DFT results

MACE-MPA-0 (machine-learned potential) predicts that Sc2BiS (R-3m) has a minimum optical phonon frequency ω_min at the Γ point (imaginary modes negative) of 112.3 cm^-1.
MACE-MPA-0 (machine-learned potential) gives a neutral Zr-on-Co antisite defect in B2 ZrCo (Zr-rich environment, 32 atoms per supercell) (remark: not the ground state) a formation enthalpy of 1.48 eV.